First-principles data

Within r2SCAN, a nearest-neighbor C_O–Mg_Hf pair in ferroelectric orthorhombic HfO₂ (lowest-energy configuration for each charge state) (remark: the supercell may bias an open shell's anisotropy; not checked against measurements) is found to have a formation energy shift per percent of tensile biaxial (001) strain, q = +1, at EF = EV of -31 meV/% and a dE_f/dε (uniaxial stress ∥ [100], tensile ε > 0, q = +1, EF = E_VBM) of 33 meV/%.
A nearest-neighbor Al_Ga–N_O pair in ZnGaInO₄ (P2/m, #10) (no cation disorder, lowest-energy defect geometry at each charge) was studied in DD-r²SCAN (remark: the pair may not be bound; the supercell may bias an open shell's anisotropy; not checked against measurements), where its slope of the defect formation energy versus biaxial strain in the (001) plane (tensile positive) for charge state 0 equals 15 meV/% and its strain derivative of the defect formation energy under uniaxial tension along [100], charge state 0 equals 9 meV/%.
Within HSEsol, Zn on Al's site in alpha-Al2O3 (R-3c) (in its lowest form at each charge) (remark: the supercell may bias an open shell's anisotropy; not checked against measurements) is found to have a formation energy shift per percent of tensile biaxial (001) strain, q = +1, at EF = EV of -23 meV/% and a dE_f/dε (uniaxial stress ∥ [100], tensile ε > 0, q = +1, EF = E_VBM) of -8 meV/%.
B on Si's site next to C on O's site in α-quartz SiO2 (P3221) (in its lowest form at each charge) was studied in DD-r²SCAN (remark: the supercell may bias an open shell's anisotropy; not checked against measurements), where its formation energy shift per percent of tensile biaxial (001) strain, q = -1, at EF = EV equals -4 meV/%, its rate of change of the formation energy with uniaxial-stress tensile strain along [100], q = -1, Fermi energy at the valence band edge, lowest value over orientations equals -23 meV/% and its upper limit over orientations of the formation energy vs. tensile strain slope, uniaxial stress along [100], charge -1, Fermi energy at the valence band edge equals 21 meV/%.
Within DD-r²SCAN, Ca_Ga in beta-Ga₂O₃ (lowest-energy configuration for each charge state) (remark: the supercell may bias an open shell's anisotropy; not checked against measurements) is found to have a slope of the defect formation energy versus biaxial strain in the (001) plane (tensile positive) for charge state 0 of -247 meV/% and a strain derivative of the defect formation energy under uniaxial tension along [100], charge state 0 of -55 meV/%.
A nearest-neighbor Ge_Zr–Oᵢ pair in monoclinic ZrO₂ (lowest-energy configuration for each charge state) was studied in r2SCAN (remark: the supercell may bias an open shell's anisotropy; not checked against measurements), where its formation energy shift per percent of tensile biaxial (001) strain, q = +1, at EF = EV equals 38 meV/% and its dE_f/dε (uniaxial stress ∥ [100], tensile ε > 0, q = +1, EF = E_VBM) equals 63 meV/%.
Re_In in bixbyite In₂O₃ (Ia3̄, #206) (lowest-energy configuration for each charge state) was studied in HSE06 (remark: the supercell may bias an open shell's anisotropy; not checked against measurements), where its formation energy shift per percent of tensile biaxial (001) strain, q = +1, at EF = EV equals 45 meV/%, its rate of change of the formation energy with uniaxial-stress tensile strain along [110], q = +1, Fermi energy at the valence band edge, lowest value over orientations equals 14 meV/% and its upper limit over orientations of the formation energy vs. tensile strain slope, uniaxial stress along [110], charge +1, Fermi energy at the valence band edge equals 16 meV/%.